{"formula": "CdZnTe₂", "sg": "I4̄2d", "xc": "HSE06", "computed E_gap [eV]": 1.88}
{"formula": "PtCu", "sg": "P3m1", "case": "substitutional Co on the Cu site (site 2 of 3), 16.7% Co", "xc": "PBEsol", "DOS near E_F (about ±0.4 eV) [states/eV per atom]": 0.720, "spin polarisation in the vicinity of the Fermi level [%]": -22.02, "total magnetization of the cell [μ_B]": 2.142, "maximum local spin moment [μ_B]": 1.785}
{"formula": "Mg₄SeTe₃(010) slab", "sg": "Cm", "case": "6.8 Å film", "xc": "LDA", "VBM depth below vacuum [eV]": 5.92}
{"formula": "gallium selenide", "case": "atomically thin sheet", "xc": "revPBE", "VBM depth below vacuum [eV]": 5.50}
{"formula": "Th₈Cd₃Cu", "sg": "P422", "case": "substitutional Ga on the Cd site (site 3 of 3), 1 in 6", "xc": "PBEsol", "substitution energy [eV]": -0.92}
{"formula": "anatase-type tin dioxide(110) slab", "sg": "I4₁/amd", "case": "5.7 Å film", "experimental value": "SnO2 (rutile, P42/mnm): electron affinity = 4.5 eV (approximate, from conduction band minimum versus vacuum)", "xc": "PBEsol", "conduction band minimum below the vacuum level [eV]": 5.25}
{"formula": "Al4AsP3", "sg": "P-43m", "xc": "LDA", "bulk elastic modulus [GPa]": 87}
{"formula": "r-boron nitride", "sg": "R3m", "case": "atomically thin sheet, 1 layer", "xc": "PBE0@PBE", "VBM depth below vacuum [eV]": 7.00}